DFT results

Within r²SCAN with HSE06 band edges, beryllium-site zinc in bromellite (BeO) is found to have a maximum stable charge state, q_max of 1 e and a lowest stable charge state of -2 e.

a peroxo species hosting self-trapped holes (charge state +2) in amorphous InGaZnO₄ from a 270 K/ps quench (residing within a few Å of an O atom with states at the top of the valence band, original first shell: Ga at 1.86 Å, Zn at 1.93 Å, In at 2.09 Å) was studied in HISS (remark: a learned potential made the glass; not checked against measurements, and a related check on crystals missed; one site in one model), where its (2+/0) defect level below the bottom of the conduction band equals 2.29 eV and its (2+/0) defect level above the top of the valence band equals 1.27 eV.

Within DFT-LDA, tetragonal P42/nmc HfO₂ with Ce substituting 6.25% of the cations (ε_xx = ε_yy = 0% referred to the polar phase's (001) plane, this phase's own lowest-energy orientation, one SQS realization, Hf₃₀Ce₂O₆₄) (remark: the same calculation in r2SCAN+rVV10 missed its lab check; functionals disagree widely) is found to have a tr(ε^S)/3 (static, relative) of 63.3, an out-of-plane static dielectric constant (constant strain, c axis in plane) of 84.0, a lowest principal static κ at fixed strain of 19.3, an intermediate principal static dielectric constant at constant strain of 83.2 and a highest principal static relative permittivity at constant strain of 87.5.

Within HSE, the ruthenium interstitial in zinc-blende GaAs (F4̄3m) (most stable geometry for each charge state) is found to have a lowest eigenvalue of the elastic dipole tensor in charge state +1, with the Fermi level at the VBM (positive for lattice expansion) of 1.1 eV, a P_2 (principal elastic dipole components ordered P_1 ≤ P_2 ≤ P_3, positive = expansive), q = +1, E_F = E_VBM of 1.1 eV and a highest elastic dipole principal value for the defect with charge +1, Fermi level at the top of the valence band (expansion positive) of 6.8 eV.

Within a mean-field microkinetic model on r²SCAN+rVV10//rev-vdW-DF2 (worse than guessing on published processes), thermal ALD of NbSi2 on Si-terminated NbSi2(10-12) from NbI5, then SiH3CH3 (doses: 10 Pa for 2 s then 100 Pa for 10 s, with 5 s purges) (remark: this model missed its lab check; some by-products' volatility is assumed; saturation is unsure, as dense layers rebuild the surface; etching, with solid C favoured; that may be false, as this functional puts deposition too far uphill; the amount may depend on the film's assumed reach) is found to have a net Nb deposition per ALD cycle at 400 °C of -5.0 atoms/nm² and a net Si deposition per ALD cycle at 400 °C of -10 atoms/nm².

Within DFT-LDA, antipolar Pbca ZrO₂ with a cation-site Si fraction of 6.25% and an uncompensated O-site vacancy fraction of 1.56% (σ = 0, single SQS configuration, Zr₃₀Si₂O₆₃) (remark: not checked against measurements) is found to have a shortest pseudocubic lattice parameter of 4.977 Å, an intermediate pseudocubic lattice parameter of 5.035 Å and a length of the longest pseudocubic cell edge of 5.186 Å.

MoOCl₄* dissociation to MoCl₄* and O* on the Mo/N termination of β-Mo₂N(001) was studied in RPBE//rev-vdW-DF2 (remark: this method puts whole depositions too far uphill), where its ΔE_rxn (species adsorbed separately) equals 0.06 eV.

Ti₃Pt₅ (Ibam) (crystal structure from r2SCAN, cell edges a, c, b in order of increasing length) was studied in HSE, where its average carrier speed at the Fermi level equals 3.58 ×10⁵ m/s.

Within rev-vdW-DF2//r²SCAN+rVV10, NO on Si(111) whose top Si atoms each carry one CH₃ (molecular adsorbate, areal density 0.87 nm⁻²) (remark: not checked against measurements; the gap nearly closes, so it's sensitive to the cell and method; at best metastable, as a reacted form is lower in r2SCAN+rVV10) is found to have a binding energy to the surface (negative if bound) of -0.10 eV.

the gas-phase atomization of HfBr to Hf + Br was studied in PBE0-D3(BJ)//ωB97X-D3(BJ) (remark: not checked against measurements; includes a large, rough spin-orbit shift; an atom's spin-orbit lowering may be too small), where its BDE(0 K) equals 4.34 eV.

Within HSE, Si on N's site next to a vacancy of N in β-Si3N4 (P63/m) (charge -1, spin 1/2, on the N site with 3 Si at a mean 1.74 Å and the N site with 3 Si at a mean 1.74 Å, about C1 symmetry, nucleus: N with 3 Si at 1.71 to 1.77 Å, 4.65 Å from the atom with the most spin) (remark: this charge is never the stable one) is found to have an a_iso(¹⁴N) of 9.65 MHz, an axial part b of the ¹⁴N hyperfine interaction (A∥ = a_iso + 2b) of 1.99 MHz, a C_Q(¹⁴N) of -1.90 MHz, an EFG asymmetry (V_xx − V_yy)/V_zz of 0.62, a spin-up minus spin-down electron count in the atom's Voronoi cell of 0.038 electrons and an integrated s spin density inside the atomic PAW sphere of 0.004 electrons.

a two-atom system of uncharged Sr and Hf in free space (lowest electronic state obtained, classical binary collision, repulsive part of the potential only, energy in the centre-of-mass frame) was studied in scalar-relativistic MP2 (remark: not checked against measurements), where its elastic momentum-transfer cross section Q_m at 100 eV equals 5.06 Å², its elastic momentum-transfer cross section Q_m at 300 eV equals 3.21 Å², its elastic momentum-transfer cross section Q_m at 1000 eV equals 1.81 Å² and its elastic momentum-transfer cross section Q_m at 3000 eV equals 1.01 Å².